DFT results

optB88-vdW gives PdSe2 (P21/c) (+2% biaxial strain parallel to (001)) an energy relative to the unstrained structure of 3.798 meV atom⁻¹ and an average in-plane stress (tensile positive) of 1.349 GPa.
Stillinger-Weber (force field) gives CdZn3Se4 (R3m) (-1.2% biaxial strain parallel to (11-20)) an energy relative to the unstrained structure of 2.435 meV atom⁻¹ and an average in-plane stress (tensile positive) of -1.373 GPa.
PET-OMAD-S+D3(BJ) (machine-learned potential) gives CdZn2HgSeTe3 (Cm) (+2% biaxial strain parallel to (001)) an energy relative to the unstrained structure of 3.135 meV atom⁻¹ and an average in-plane stress (tensile positive) of 0.860 GPa.
DFT (PBEsol) gives Ag3CuCl4 (I-42m) (+2.4% biaxial strain in the (100) plane) an energy relative to the unstrained structure of 0.856 meV atom⁻¹ and an average in-plane stress (tensile positive) of 0.251 GPa.
r2SCAN+rVV10 predicts that RbAg2AuS2 (C2/m) (-0.8% biaxial strain parallel to (010)) has an energy relative to the unstrained structure of 0.340 meV atom⁻¹ and an average in-plane stress (tensile positive) of -0.259 GPa.
DFT-LDA predicts that zinc-blende BeSe (-0.8% biaxial strain parallel to (110)) has an energy relative to the unstrained structure of 1.371 meV atom⁻¹ and an average in-plane stress (tensile positive) of -1.538 GPa.
r2SCAN meta-GGA gives Pb5CdS5Se (P3m1) (-1% uniaxial strain along [0001]) an energy relative to the unstrained structure of 0.458 meV atom⁻¹ and a uniaxial stress σ (positive in tension) of -0.558 GPa.
r2SCAN meta-GGA predicts that monoclinic HfO2 (P21/c) (+2% axial strain in the [001] direction) has an energy relative to the unstrained structure of 3.024 meV atom⁻¹ and a uniaxial stress σ (positive in tension) of 4.774 GPa.
PET-OMat-S (machine-learned potential) predicts that SrMgPdGe2 (I-4m2) (+4.5% shear deformation between [100] and [001]) has an energy relative to the unstrained structure of 5.938 meV atom⁻¹ and a τ_shear of 2.035 GPa.
r2SCAN+SOC predicts that Sn3Pb3S2Se4 (C2) (+1% biaxial strain parallel to (010)) has an energy relative to the unstrained structure of 1.579 meV atom⁻¹ and an average in-plane stress (tensile positive) of 0.890 GPa.
Stillinger-Weber (force field) predicts that Hg4CdSe2Te3 (Imm2) (-0.5% biaxial strain parallel to (010)) has an energy relative to the unstrained structure of 0.356 meV atom⁻¹ and an average in-plane stress (tensile positive) of -0.360 GPa.
DFT (PBEsol) predicts that Ga3AlN4 (P3m1) (-1.2% biaxial strain parallel to (0001)) has an energy relative to the unstrained structure of 4.575 meV atom⁻¹ and an average in-plane stress (tensile positive) of -5.452 GPa.
optB88-vdW gives NaGeSb (P63mc) (+1% biaxial strain parallel to (0001)) an energy relative to the unstrained structure of 0.894 meV atom⁻¹ and an average in-plane stress (tensile positive) of 0.601 GPa.
PET-MAD-S 1.6 (machine-learned potential) gives CuAgGeS2Te (Cm) (-1.5% biaxial strain parallel to (010)) an energy relative to the unstrained structure of 3.449 meV atom⁻¹ and an average in-plane stress (tensile positive) of -1.586 GPa.
DFT (PBEsol) predicts that SrCu2O2 (I41/amd) (+1% biaxial strain in the (001) plane) has an energy relative to the unstrained structure of 0.671 meV atom⁻¹ and an average in-plane stress (tensile positive) of 0.931 GPa.
r2SCAN+D3(BJ)-ATM predicts that thortveitite (Sc2Si2O7) (C2/m) (+3% biaxial strain in the (100) plane) has an energy relative to the unstrained structure of 16.91 meV atom⁻¹ and an average in-plane stress (tensile positive) of 7.830 GPa.
PET-OMAD-S (machine-learned potential) predicts that SnPbGe4S2Te4 (Cm) (+1.5% biaxial strain parallel to (001)) has an energy relative to the unstrained structure of 1.852 meV atom⁻¹ and an average in-plane stress (tensile positive) of 0.756 GPa.
DFT-LDA gives LiIrSe2 (R-3m) (+3% biaxial strain parallel to (11-20)) an energy relative to the unstrained structure of 9.759 meV atom⁻¹ and an average in-plane stress (tensile positive) of 2.850 GPa.
PET-OMat-S (machine-learned potential) gives MgZnS2 (R3m) (-4.5% (0001) biaxial strain, out-of-plane dimension fixed) an energy relative to the unstrained structure of 42.99 meV atom⁻¹ and an average in-plane stress (tensile positive) of -7.769 GPa.
HISS predicts that MnAu2Ga (Fm-3m) (-1.2% axial strain in the [110] direction) (remark: doubtful: the k-mesh, or the interpolation on it, may be too coarse) has an energy relative to the unstrained structure of 0.315 meV atom⁻¹ and a uniaxial stress σ (positive in tension) of -0.523 GPa.
r2SCAN+D3(BJ) gives Li3Sb (Fm-3m) (+2.4% shear strain between [110] and [001]) an energy relative to the unstrained structure of 1.696 meV atom⁻¹ and a τ_shear of 1.338 GPa.
PET-MAD-S 1.6 (machine-learned potential) predicts that famatinite Cu3SbS4 (I-42m) (+2.4% biaxial strain in the (100) plane) has an energy relative to the unstrained structure of 5.191 meV atom⁻¹ and an average in-plane stress (tensile positive) of 1.785 GPa.
vdW-DF2 predicts that 2H-ZnS (+1% biaxial strain parallel to (10-10)) has an energy relative to the unstrained structure of 1.362 meV atom⁻¹ and an average in-plane stress (tensile positive) of 1.101 GPa.
r2SCAN meta-GGA predicts that SrLaAg2Ga2 (P-3m1) (-1.2% axial strain in the [11-20] direction) (remark: doubtful: the k-mesh, or the interpolation on it, may be too coarse) has an energy relative to the unstrained structure of 0.219 meV atom⁻¹ and a uniaxial stress σ (positive in tension) of -0.535 GPa.
r2SCAN meta-GGA predicts that BaCu4As2 (Cmmm) (+2.4% (100) biaxial strain, out-of-plane dimension fixed) (remark: doubtful) has an energy relative to the unstrained structure of 10.37 meV atom⁻¹.
PET-MAD-S 1.6 (machine-learned potential) gives NbNiPt (C2/c) (+1.5% biaxial strain parallel to (001)) an energy relative to the unstrained structure of 8.444 meV atom⁻¹ and an average in-plane stress (tensile positive) of 6.121 GPa.
rVV10 gives W2Mo2S7Se (P3m1) (-0.75% biaxial strain in the (0001) plane) an energy relative to the unstrained structure of 1.725 meV atom⁻¹ and an average in-plane stress (tensile positive) of -1.972 GPa.
EAM (force field) predicts that W2NiAl3 (R-3m) (-1.5% axial strain in the [0001] direction) (remark: doubtful: it relaxed to a cell whose proportions differ from the given one's by over 8%) has an energy relative to the unstrained structure of 1.935 meV atom⁻¹ and a uniaxial stress σ (positive in tension) of -2.701 GPa.
r2SCAN meta-GGA predicts that Ga3AlBP5 (R3m) (-2.25% axial strain in the [11-20] direction) has an energy relative to the unstrained structure of 4.542 meV atom⁻¹ and a uniaxial stress σ (positive in tension) of -3.521 GPa.
r2SCAN+D3(BJ) predicts that bulk Janus 3R-MoSSe (-0.75% biaxial strain parallel to (0001)) has an energy relative to the unstrained structure of 1.886 meV atom⁻¹ and an average in-plane stress (tensile positive) of -1.975 GPa.
r2SCAN meta-GGA predicts that Sc4La3BiO12 (P1) (-1% biaxial strain parallel to (001)) has an energy relative to the unstrained structure of 2.035 meV atom⁻¹ and an average in-plane stress (tensile positive) of -2.493 GPa.
r2SCAN meta-GGA predicts that Al5As4Sb (I-4) (+1.6% uniaxial strain along [001]) has an energy relative to the unstrained structure of 1.489 meV atom⁻¹ and a uniaxial stress σ (positive in tension) of 1.263 GPa.